First-principles data

With r²SCAN, harmonic, we obtain for hexagonal La3Si8Th [No. 191] a min. optical phonon freq. at Γ (DFT-r2SCAN, neg. if imag.) of 83 cm⁻¹, a maximum Γ-point phonon frequency ω_max (r²SCAN, no non-analytic term correction) of 396 cm⁻¹, a min. cell-doubling phonon freq. (r2SCAN, imaginary as negative) of 49 cm⁻¹, a r2SCAN most negative phonon frequency (0 if no imaginary modes) of 0 cm⁻¹, an ω_max (r2SCAN) of 403 cm⁻¹ and a first moment of the normalized r2SCAN phonon density of states of 195 cm⁻¹.

Calculations on monoclinic S2Te7 [No. 5] with r²SCAN+rVV10 yield an E_f of 0.02 eV atom⁻¹.

With r²SCAN+D4, we obtain for rhombohedral CHf2 [No. 166] a total magnetic moment per atom of 0.00 μB/atom.

Calculations on monoclinic PbSc2Se4 [No. 10] with HSE yield a volume per atom of 26.8 Å³/atom.

Calculations on cubic Al2NPtZr3 [No. 227] with GGA-PBEsol yield a volume per atom of 15.7 Å³/atom.

With r²SCAN, we obtain for tetragonal Co3Ga16Y4 [No. 123] a modulus of rigidity of 65 GPa and a Young's modulus of elasticity of 160 GPa.

With r²SCAN, we obtain for CeMgSbN [P4/nmm] a modulus of rigidity of 36 GPa and a Young's modulus of elasticity of 90 GPa.

With r²SCAN+rVV10, we obtain for triclinic Cl5Ga3O (0 0 1) [No. 2] a surface energy γ of 0.11 J/m^2.

Calculations on cubic Ge4LaO12Sr3 [No. 229] with r²SCAN yield a difference in %R between polarizations (λ = 633 nm) of 0 points, an imaginary part of the interband dielectric function averaged over 800–2500 nm of 0.0, a ⟨σ_abs⟩/V over the 700–1350 nm band for a small sphere in H₂O of 35.8 μm² per μm³ and a ⟨σ_abs⟩/V over the 400–700 nm band for a small sphere in H₂O of 1.3 μm² per μm³.

Calculations on orthorhombic CsIn2P3Zn [No. 40] (temperature: 300) with Boltzmann equation in PET-MAD, on a structure that the potential relaxed and DFT didn't yield a MLIP-BTE ⟨κ_lat⟩ at 300 K of 5.14 W/mK, a lattice contribution to the thermal conductivity at 300 K, maximum over all directions (Boltzmann transport, machine-learnt potential) of 6.07 W/mK, a smallest principal value of the MLIP-based BTE lattice thermal conductivity tensor at 300 K of 4.54 W/mK, a κph anisotropy ratio (max/min, 300 K, MLFF + BTE) of 1.34, an isotropic average of κl at 300 K in the absence of isotopic disorder (MLFF-based Boltzmann transport calculation) of 5.17 W/mK and a phonon ⟨Γ/ω⟩ at 300 K (MLIP, BTE) of 1.35 %.

Calculations on trigonal Cd4S3Te [No. 156] with r²SCAN yield a mass per unit volume of 5.07 g/cc, an energy relative to competing phases of 38 meV atom⁻¹ and an E_coh of 2.63 eV atom⁻¹.

Calculations on monoclinic Au5BiNi2O12 [No. 8] with r²SCAN+U yield a modulus of rigidity of 21 GPa and a Young's modulus of elasticity of 56 GPa.